Calculated properties

Task: estimate the DD-RSH-CAM result for a Ru atom occupying a Zr lattice site in ZrSiO4 (zirconium orthosilicate) [I4_1/amd, #141] (remark: a charge may not be stable; the carriers may be the host's own).
Answer: lowest charge state that is stable -4 e

Task: estimate the DD-RSH-CAM result for the Al interstitial in As2Se3 (arsenic(III) selenide) [C2/m, #12] (remark: a lower state may be missing; this method missed its lab check).
Answer: lowest charge state that is stable 0.00 e

Task: estimate the DD-RSH-CAM result for B on Te's site in Mg3CdTe4 [P-43m] (an ordered alloy) (remark: a further charge may be stable).
Answer: lowest charge state that is stable -2 e

Q: What does HSE06 give for the Si interstitial in zincblende cadmium telluride [F-43m, #216] (remark: a lower state may be missing; this method missed its lab check)?
A: The lowest charge state that is stable is 0.00 e.

Task: estimate the HSE06 result for the B interstitial in InAl3As4 [P-43m, #215] (an ordered alloy) (remark: a lower state may be missing; a further charge may be stable; this method missed its lab check).
Answer: lowest charge state that is stable -1 e

Task: estimate the HSE06 result for a Pt atom occupying a Zn lattice site in cubic zinc(II) selenide (remark: a charge may not be stable).
Answer: lowest charge state that is stable -2 e

Task: estimate the r2SCAN with HSE06 band edges result for Y on Al's site in Al7BN8 [Cm] (an ordered alloy, on the 4b site with 4 N neighbours at a mean 1.90 Å) (remark: the carriers may be the host's own; a further charge may be stable).
Answer: lowest charge state that is stable 0.00 e

Task: estimate the DD-RSH-CAM result for a Ga atom occupying a La lattice site in rhombohedral lanthanum aluminum oxide [R-3c, #167].
Answer: lowest charge state that is stable -2 e

Task: estimate the HSE06 result for the Cr interstitial in luzonite Ga3AlAs4 [P-43m, #215] (an ordered alloy) (remark: a lower state may be missing; a further charge may be stable; this method missed its lab check).
Answer: lowest charge state that is stable 0.00 e

Task: estimate the r2SCAN with HSE06 band edges result for a Pb atom occupying an Al lattice site in ScAl7N8 [Cm, #8] (an ordered alloy, on the 2a site with 4 N neighbours at a mean 1.91 Å) (remark: a charge may not be stable; this method missed its lab check).
Answer: lowest charge state that is stable -2 e

Q: What does DD-RSH-CAM give for the Ar interstitial in inverse spinel zinc orthostannate [P4_122, #91] (remark: the carriers may be the host's own; a lower state may be missing; a further charge may be stable; this method missed its lab check)?
A: The lowest charge state that is stable is 0.00 e.

Q: What does HSE06 give for a Gd atom occupying a Mo lattice site in 2H-molybdenum ditelluride (remark: a charge may not be stable; not checked against measurements)?
A: The lowest charge state that is stable is -3 e.